Calculated properties

reduced-density amorphous InGaZnO4 (ρ = 5.53 g cm⁻³), Ga atom (bonded to 4 O; 3.93 Å from the defect) at an O vacancy holding one H (charge -1; as H on metal; the missing O was bonded to 3 In and 1 Ga; nearest metals Zn at 1.4 Å, In at 1.8 Å, In at 2.3 Å, Ga at 3.0 Å and Ga at 3.5 Å)
functional: r2SCAN meta-GGA
remark: such values missed their lab check; a learned potential made the glass; metals trap two of the electrons, and in HSE06 such forms are almost never as stable as charge +1; includes a lasting rearrangement of the glass
⁷¹Ga quadrupolar coupling constant C_Q: 19.1 MHz
EFG tensor asymmetry: 0.77

amorphous In-Ga-Zn oxide (In:Ga:Zn = 1:4:1), Ga atom (bonded to 4 O; 3.82 Å from the defect) at interstitial H (charge -1; as a hydroxyl; nearest metals Ga at 2.4 Å, Zn at 2.5 Å, Zn at 2.5 Å, Ga at 2.8 Å and In at 3.0 Å)
functional: LAK on r²SCAN geometries
remark: such values missed their lab check; a learned potential made the glass; it may ionize in a larger cell; metals trap two of the electrons, and in HSE06 such forms are almost never as stable as charge +1
⁷¹Ga quadrupolar coupling constant C_Q: -17.5 MHz

amorphous In-Ga-Zn oxide (In:Ga:Zn = 3:1:2), Ga atom (bonded to 5 O; 3.14 Å from the defect) at an O vacancy (charge 0; the missing O was bonded to 2 In and 1 Ga; nearest metals In at 1.7 Å, In at 2.3 Å, Ga at 2.4 Å, Ga at 3.1 Å and Zn at 3.5 Å)
functional: r2SCAN meta-GGA
remark: such values missed their lab check; a learned potential made the glass; it may ionize in a larger cell
⁷¹Ga quadrupolar coupling constant C_Q: -18.9 MHz
EFG tensor asymmetry: 0.78

amorphous In-Ga-Zn oxide (In:Ga:Zn = 2:1:1), Ga atom (bonded to 5 O; to 4 O without the defect; 3.90 Å from the defect) at an O vacancy (charge 0; the missing O was bonded to 2 In and 1 Ga; nearest metals Ga at 1.6 Å, In at 1.7 Å, In at 2.2 Å, Zn at 3.8 Å and In at 3.9 Å)
functional: LAK on r²SCAN geometries
remark: such values missed their lab check; a learned potential made the glass
⁷¹Ga quadrupolar coupling constant C_Q: 26.2 MHz

amorphous-phase Ga2O3, Ga atom (bonded to 4 O; 3.04 Å from the defect) at an O vacancy (charge +2; the missing O was bonded to 3 Ga; nearest metals Ga at 2.3 Å, Ga at 2.4 Å, Ga at 2.7 Å, Ga at 3.0 Å and Ga at 3.3 Å)
functional: HSE06 on r²SCAN geometries
remark: such values missed their lab check; a learned potential made the glass
⁷¹Ga quadrupolar coupling constant C_Q: 30.2 MHz

amorphous InGaZnO_x (In/Ga/Zn molar ratio 4/2/3), Ga atom (bonded to 4 O; to 5 O without the defect; 2.05 Å from the defect) at an O vacancy (charge +2; the missing O was bonded to 2 In, 1 Ga and 1 Zn; nearest metals Ga at 2.0 Å, In at 2.1 Å, In at 2.5 Å, Zn at 2.6 Å and Zn at 3.2 Å)
functional: HSE06 on r²SCAN geometries
remark: such values missed their lab check; a learned potential made the glass
⁷¹Ga quadrupolar coupling constant C_Q: 16.0 MHz

amorphous InGaZnO_x (In/Ga/Zn molar ratio 1/3/2), Ga atom (bonded to 4 O at 1.84 to 1.93 Å), quenched sample no. 2, free of defects
functional: r2SCAN meta-GGA
remark: such values missed their lab check; a learned potential made the glass
⁷¹Ga quadrupolar coupling constant C_Q: 15.8 MHz
EFG tensor asymmetry: 0.85

amorphous Ga-Zn oxide (Ga:Zn = 2:1), Ga atom (bonded to 4 O at 1.82 to 1.91 Å), defect-free, quenched sample 2
functional: r2SCAN meta-GGA
remark: such values missed their lab check; a learned potential made the glass
⁷¹Ga quadrupolar coupling constant C_Q: 22.3 MHz
EFG tensor asymmetry: 0.04

indium gallium oxide (amorphous, 1 In per 1 Ga), Ga atom (bonded to 5 O; 3.93 Å from the defect) at interstitial H (charge -1; as a hydroxyl; nearest metals Ga at 2.4 Å, In at 2.6 Å, In at 2.7 Å, Ga at 2.8 Å and Ga at 2.9 Å)
functional: HSE06 on r²SCAN geometries
remark: such values missed their lab check; a learned potential made the glass; the structure isn't a minimum in HSE06; metals trap two of the electrons, and in HSE06 such forms are almost never as stable as charge +1; includes a lasting rearrangement of the glass
⁷¹Ga quadrupolar coupling constant C_Q: -11.7 MHz

amorphous InGaZnO_x (In/Ga/Zn molar ratio 2/2/1), Ga atom (bonded to 5 O at 1.88 to 1.99 Å), quenched sample no. 5, free of defects
functional: HSE06 on r²SCAN geometries
remark: such values missed their lab check; a learned potential made the glass; the sign means little, as η is near 1
⁷¹Ga quadrupolar coupling constant C_Q: -17.3 MHz

indium gallium oxide (amorphous, 1 In per 5 Ga), Ga atom (bonded to 4 O at 1.85 to 1.89 Å) (the higher in coupling of 2 such), quenched sample no. 2, free of defects
functional: r²SCAN with semicore states
remark: such values missed their lab check; a learned potential made the glass
⁷¹Ga quadrupolar coupling constant C_Q: 22.8 MHz

indium gallium oxide (amorphous, 2 In per 1 Ga), Ga atom (bonded to 6 O at 1.94 to 2.11 Å), quenched sample no. 2, free of defects
functional: r2SCAN meta-GGA
remark: such values missed their lab check; a learned potential made the glass
⁷¹Ga quadrupolar coupling constant C_Q: 17.4 MHz
EFG tensor asymmetry: 0.64

indium gallium oxide (amorphous, 1 In per 2 Ga), Ga atom (bonded to 4 O; 3.50 Å from the defect) at interstitial H (charge -1; as H on metal; nearest metals Ga at 1.8 Å, In at 1.9 Å, In at 2.7 Å, Ga at 2.9 Å and Ga at 3.4 Å)
functional: HSE06 on r²SCAN geometries
remark: such values missed their lab check; a learned potential made the glass; usually not the lowest form at this charge; the sign means little, as η is near 1
⁷¹Ga quadrupolar coupling constant C_Q: 21.1 MHz

amorphous InGaZnO_x (In/Ga/Zn molar ratio 2/3/1), Ga atom (bonded to 5 O at 1.87 to 2.03 Å), quenched sample no. 1, free of defects
functional: HSE06 on r²SCAN geometries
remark: such values missed their lab check; a learned potential made the glass
⁷¹Ga quadrupolar coupling constant C_Q: 28.4 MHz